monoclinic La2MnO6Sr (P21/m) by hybrid DFT (HSE06) -> calculated band gap E_g 2.58 eV
hexagonal ordered W0.5Mo0.5N2 (P63/mmc) by DFT (r2SCAN) -> V/N 9.5 Å³/atom
tetragonal CaSSbSc (P4/nmm) by DFT (r2SCAN) -> net spin moment 0.00 Bohr magnetons per atom
Li6Ni2CuN3 (R-3) by DFT (PBEsol) -> net spin moment 0.00 Bohr magnetons per atom
SrCoMnN2 (C2/m) by DFT (r2SCAN) -> V/N 15.7 Å³/atom
monoclinic Ni2O12Te3Y2 (C2/m) by r²SCAN+U -> formation enthalpy -1.79 eV/atom
InPaO4 (C2/c) by DFT (r2SCAN) -> B_0 178 GPa
CaLa2ZrSe6 (Pnnm) by DFT (r2SCAN) -> calculated band gap E_g 0.37 eV